{"compound": "monoclinic strontium metaniobate", "system": "gap: HSE06, wavelength: 589, thickness: 500", "method": "r2SCAN with independent particles and HSE06's gap, where absorption reaches 1 per μm", "photon energy at which absorption reaches 1 per μm [eV]": 4.79}